DFT results

According to rev-vdW-DF2, decomposition of adsorbed CH$_{3}$NC(CH$_{3}$)(O)NCH$_{3}$ to adsorbed CH$_{3}$NC(CH$_{3}$)O and adsorbed CH$_{3}$N on the Cu(111) surface (remark: this method missed its lab check) has a reaction barrier measured from the adsorbed reactant of 0.32 eV. At the ωB97M-V/C-PCM//B3LYP-D4 level, the wet-chemical oxidation of the Si-H bond in a Si(GeH$_{3}$)$_{3}$-H cluster representing SiGe by aqueous ClO⁻ (stepwise oxidation mechanism, 3 additional explicit waters, etchant concentration 1 mol/L) (remark: this method missed its lab check; the change with temperature is unreliable; only the oxidant's O transfer was searched, and its Cl transfer may be much faster) shows a log10 of the per-bond transition state theory rate in s⁻¹ at 80 °C in 1 M etchant of -2.3. At the ωB97X-D3(BJ) level, the gas-phase oxidative addition Ir(C2H4)(acac) + CH3OH → IrH(C2H4)(CH3O)(acac) (acac: acetylacetonate) shows an entropy of activation at 298 K with respect to the free reactants (singlet channel, 1 bar standard state) of -178.0 J/(mol K) and a ZPE contribution to ΔH‡ relative to the separated reactants on the singlet surface of -3.2 kJ mol⁻¹. At the r2SCAN molecular dynamics level, one impact of a neutral 25 eV Cl atom on clean (0001) surface of ruthenium (incidence along the surface normal, impact parameter 0.77 Å with respect to first-layer Ru and 1.30 Å with respect to Ru at 2.0 Å depth, surface temperature 0 K, depth counted downward from the top host atom) (remark: one trajectory, not a mean) shows an instantaneous penetration depth of the projectile at 32.3 fs of -1.02 Å, an instantaneous penetration depth of the projectile at 40.8 fs of -1.37 Å, an instantaneous penetration depth of the projectile at 48.3 fs of -1.82 Å, an instantaneous penetration depth of the projectile at 55.7 fs of -2.28 Å, an instantaneous penetration depth of the projectile at 63.2 fs of -2.72 Å and an instantaneous penetration depth of the projectile at 70.9 fs of -3.15 Å. According to DFT-r2SCAN, C at the Si position adjacent to Ge at the Si position (CSi–GeSi) in α-quartz SiO$_{2}$ (most favourable atomic arrangement for each defect charge) (remark: not checked against measurements) has a relaxation volume in charge state +1 with the Fermi level at the valence band maximum of -11.6 Å^3 and a defect relaxation volume in charge state +1 at E$_{F}$ = E$_{CBM}$ of 3.3 Å^3. According to DFT-HSE06, C at the O position adjacent to Cu in an interstitial position (C$_{O}$–Cu$_{i}$) in alpha-Al$_{2}$O$_{3}$ (charge +1, spin 1, about C1 symmetry, nucleus: O with 4 Al at 1.92 to 2.07 Å and 1 Cu at 2.10 Å, 2.8 Å from the atom with the most spin) has a PAW-sphere p spin population of the atom of 0.046 electrons. At the PBEsol on HSE06 geometries level, Ru in an interstitial position (Ru$_{i}$) in 4H-SiC (4H polytype, charge -1, spin 1/2, about C1 symmetry, nucleus: Si with 4 C at 1.86 to 2.01 Å and 1 Ru at 2.28 Å, 2.28 Å from the atom with the most spin) (remark: the isotropic part lacks core polarization) shows an isotropic hyperfine constant a(²⁹Si) of 9.13 MHz and an A$_{dip}$(²⁹Si) (A∥ = A$_{iso}$ + 2A_dip) of -0.46 MHz. According to RPBE, a single Ni atom adsorbed at the B step edge (triangular microfacet) of Al(111) (remark: the same calculation in r2SCAN+rVV10 missed its lab check on barriers; the adatom is metastable, as it's lower once it enters or rearranges the surface) has an activation energy for adatom hopping on the upper terrace of 0.132 eV, an activation energy for adatom hopping along the foot of the step of 0.477 eV, an activation energy for hopping down over the step edge, starting at the upper edge of 0.404 eV, an ESB for a descending hop (descent transition state relative to terrace transition state) of 0.307 eV, an exchange barrier for interlayer transport down the step, measured from the upper-edge site of 0.025 eV and an ES barrier for descent by exchange, E$_{saddle}$(step) − E$_{saddle}$(terrace) of -0.071 eV. According to RPBE-D3//r2SCAN+rVV10, GeH$_{4}$ on fluorinated rutile SnO$_{2}$(110) (4.7 terminal F and 4.7 bridging F per nm²) (associative (non-dissociative) adsorption at 0.78 nm⁻²) (remark: not checked against measurements; depends on the slab's thickness; at best metastable, as a reacted form is lower in r2SCAN+rVV10) has an adsorption energy (negative if bound) of -0.19 eV. According to RPBE on r2SCAN geometries, Ge migration by the vacancy mechanism in Ru2Al3 (space group I4/mmm) (on Al's site, paired with a vacancy of Al) (remark: the same calculation in r2SCAN missed its lab check; an upper bound) has an activation energy of diffusion at a fixed vacancy concentration of 0.73 eV. At the rev-vdW-DF2//r2SCAN+rVV10 level, the etch step *Hf + *OH + HF(g) → *Hf-F + H2O(g) (HF turning OH into H2O) on aminated monoclinic-phase HfO$_{2}$(001) whose surface holds 3.8 bridging NH$_{2}$ and 3.8 bridging OH per nm² (simulation cell with a 1.06 nm² cross-section parallel to the surface) (remark: not checked against measurements; a higher saddle may lie on the way; other bonds change too; the path doesn't form the gaseous product; the surface is metastable, as it has a lower form) shows a maximum energy climb along the path through desorption, from any state to a later one of 0.27 eV. At the HSE06 on r2SCAN geometries level, an O atom (bonded to 2 Ga and 2 Zn; 3.38 Å from the defect) at interstitial H (charge +1; as a hydroxyl; nearest metals Ga at 2.4 Å, Ga at 2.8 Å, Ga at 2.8 Å, Zn at 2.8 Å and Ga at 2.9 Å) in In-Ga-Zn oxide (amorphous, 1:2:1 metal atomic ratio) (remark: such values missed their lab check; a learned potential made the glass; includes a lasting rearrangement of the glass) shows a nuclear quadrupole coupling constant C_Q of ¹⁷O of 2.32 MHz. According to DFT-HSE06, nitrogen substituting for oxygen together with added hydrogen near the amorphous HfO$_{2}$/amorphous In$_{3}$GaZn$_{2}$O$_{8}$ interface (0.5 Å from interface 1 on the amorphous In$_{3}$GaZn$_{2}$O$_{8}$ side) (remark: one site in one model; the passivant doesn't stay bonded at the defect) has an integrated spin density in charge state +3 of 1 Bohr magnetons and a Hirshfeld spin population of the most spin-polarized atom, N, charge state +3 of 0.55 Bohr magnetons. At the LAK on r2SCAN geometries level, an O atom (bonded to 4 In; 2.69 Å from the defect) at an O vacancy (charge +2; the missing O was bonded to 3 In; nearest metals In at 2.2 Å, In at 2.3 Å, In at 2.4 Å, In at 3.1 Å and In at 3.2 Å) in amorphous In2O3 (remark: such values missed their lab check; a learned potential made the glass) shows a nuclear quadrupole coupling constant C_Q of ¹⁷O of -2.15 MHz. According to rev-vdW-DF2, Nb ad-cluster of 5 atoms on a freestanding MoS$_{2}$ sheet one layer thick, lacking one in 16 of its top S atoms (most stable structure located, not reacted with the substrate) (remark: the same calculation in r2SCAN+rVV10 missed its lab check; each separated part has a vacancy of its own; rests on an intact structure that is metastable against reacting with the surface) has an energy released per atom when isolated adatoms aggregate into the cluster (positive if exothermic) of -0.40 eV, an energy cost of splitting off one atom as an isolated adatom of -0.34 eV and a fragmentation energy, N → 3 + 2 atoms, both fragments adsorbed of 0.20 eV. At the LAK on r2SCAN geometries level, an H atom (of a hydroxyl; nearest O at 0.983 and 1.90 Å; its O has Ga at 1.94 Å (which has 5 O), In at 2.26 Å (4 O), In at 2.50 Å (6 O)) at interstitial H (charge -1; as a hydroxyl; nearest metals Ga at 2.5 Å, In at 2.7 Å, In at 2.8 Å, In at 3.0 Å and In at 3.1 Å) in amorphous In-Ga-O with In:Ga = 2:1 (remark: such values missed their lab check, which had only other elements; a learned potential made the glass; it may ionize in a larger cell; metals trap two of the electrons, and in HSE06 such forms are almost never as stable as charge +1; includes a lasting rearrangement of the glass) shows a nuclear quadrupole coupling constant C_Q of ²H of 0.237 MHz and a quadrupolar asymmetry parameter η$_{Q}$ of 0.02. At the HSE06 on r2SCAN geometries level, an O atom (bonded to 2 In and 1 Ga; 3.05 Å from the defect) at interstitial H (charge +1; as a hydroxyl; nearest metals Ga at 2.3 Å, Ga at 2.5 Å, In at 2.7 Å, In at 2.8 Å and Ga at 3.3 Å) in amorphous In-Ga oxide (In:Ga = 1:1) (remark: such values missed their lab check; a learned potential made the glass; includes a lasting rearrangement of the glass) shows a nuclear quadrupole coupling constant C_Q of ¹⁷O of 5.76 MHz. According to TASK on r2SCAN geometries, heavily doped GaAs (F-43m) with 3.12% substitution of Ga by Hf ([Hf] = 6.9×10²⁰ cm⁻³) (neutral dopants in a periodic supercell, undoped r2SCAN lattice parameters, without SOC) (remark: the same calculation in HSE06 missed its lab check) has a theoretical doping-induced band gap change between the host-like band edges of 0.129 eV. According to DFT-r2SCAN, Sc on Hf's site next to a vacancy of O in HfZrO4 (space group Pc) (polar orthorhombic phase, Hf and Zr in alternate (001) planes, charge +1, on the O site with 2 Hf at 2.04 to 2.13 Å and 1 Zr at 2.17 Å) (remark: such values missed their lab check) has an initial-state O 1s BE shift vs. pristine bulk (one atom, 3.8 Å from defect center) of 0.16 eV, an initial-state O 1s BE shift vs. pristine bulk (one atom, 4.9 Å from defect center) of 0.36 eV, an initial-state ΔE$_{B}$(O 1s), defective minus perfect crystal, for a single atom 5.0 Å from the defect centre (lower signed value of 2 site types there) of 0.27 eV and an initial-state O 1s core-level binding energy shift relative to the pristine crystal for an atom 5.0 Å from the defect center (higher value of 2 inequivalent site types at that distance) of 0.39 eV. According to DFT-PBEsol, Cr at the Ga position (CrGa) in GaN (charge-neutral, N↑ − N↓ = 3) (remark: from a small supercell, whose images affect the defect strongly) has a nearest-neighbor Cr–N distance of 1.93 Å, a d(Cr–N) for the 2nd closest N atom of 1.94 Å, a separation between chromium and its 3rd closest neighbouring nitrogen atom of 1.95 Å and a Cr–N distance (4th nearest N atom) of 1.96 Å. At the harmonic transition-state theory on optB88-vdW//rev-vdW-DF2 level, the reaction Ni(iPr-amd)2* → Ni(CH3CH(CH3)NC(CH2)NCH(CH3)CH3)(iPr-amd)* + H* on Ni/Si-terminated NiSi(111) precovered with 3.9 Cl per nm² (1.54 nm² cell, iPr-amd: N,N'-diisopropylacetamidinate) (remark: the same calculation in rev-vdW-DF2 missed its lab check on clean surfaces' barriers; the saddle has no imaginary mode on a rigid slab; the surface itself rearranges; the layer rearranges into a higher form than its reference, and a lower one may exist; the search may have missed a lower arrangement of the layer; may be too fast, as any rise to the separated fragments isn't counted) shows a log10 of the reactive sticking probability at 300 °C, assuming no blocking by the layer of -1.2. At the r2SCAN+rVV10 level, the reaction O-H* + GaBr3 → O-GaBr2* + HBr (first ligand exchange) on hydroxylated β-Ga2O3(010), with 5.8 terminal OH and 5.8 bridging OH per nm² (1.37 nm² cell) shows a zero-point energy correction to the adsorption energy before reaction of 0.02 eV and a zero-point correction to ΔE$_{rxn}$, from the separated reactants to the separated products of -0.14 eV. At the DFT-r2SCAN level, brittle cleavage parallel to the (10-10) crystallographic plane of Cd (space group P6$_{3}$/mmc, #194) (interlayer spacing 1.71 Å at the cleavage plane) shows an unrelaxed E$_{sep}$ (opening δ = 0.15 Å) of 0.045 J m⁻², an unrelaxed E$_{sep}$ (opening δ = 0.3 Å) of 0.152 J m⁻², an unrelaxed E$_{sep}$ (opening δ = 0.45 Å) of 0.288 J m⁻², an unrelaxed E$_{sep}$ (opening δ = 0.51 Å) of 0.345 J m⁻², an unrelaxed E$_{sep}$ (opening δ = 0.6 Å) of 0.431 J m⁻² and an unrelaxed E$_{sep}$ (opening δ = 0.8 Å) of 0.609 J m⁻². According to DFT-r2SCAN, Fe at the Nb position (FeNb) in Nb$_{4}$N$_{3}$ (space group I4/mmm, #139) (energetically preferred site among the inequivalent ones) (remark: not checked against measurements) has a solution energy of Fe relative to bulk Fe and bulk Nb of 1.97 eV.